Simulation summary

At the PBEsol level, the band of the bend of OH bonded to Si (mixed with the Si-O stretch of OH bonded to Si; motion of the slab's own bonds; the higher in wavenumber of 2 such; one mode per cell) at the reacting site before the step O-H* + SiHCl3 → O-SiHCl2* + HCl on amorphous SiO2 with 4.1 OH/nm² (supercell cross-section 1.5 nm²) (remark: not checked against measurements; one small patch, and a learned potential made the glass; less sure, as it couples to atoms that were held; rough, from few k-points) shows an IR intensity per cell summed over both in-plane directions of 280 km/mol. At the rev-vdW-DF2 level, the band of the symmetric Si-Cl stretch of Cl bonded to Si (mixed with the motion of the slab's own bonds; Si-Si stretch of Si bonded to three Cl and Si; one mode per cell) at the reacting site after the step SiCl2(g) + Cl* → SiCl3* (at a surface Si atom) on Si(001)-(2×1):Cl surface (supercell cross-section 2.4 nm²) (remark: not checked against measurements; the product may have lower forms; less sure, as it couples to atoms that were held) shows an IR intensity per cell with the field normal to the surface of 2.9 km/mol. According to PBEsol, the band of the antisymmetric Si-N stretch of NH bonded to two Si (one mode per cell) at the reacting site after the step N-H* + SiMe3Cl → N-SiMe2Cl* + CH4 on (0001) face of beta-Si3N4 carrying 6.0 NH2 sites and 6.0 NH sites per nm² (supercell cross-section 1.5 nm²) (remark: not checked against measurements; the product may have lower forms; rough, from few k-points) has an IR intensity per cell summed over both in-plane directions of 110 km/mol.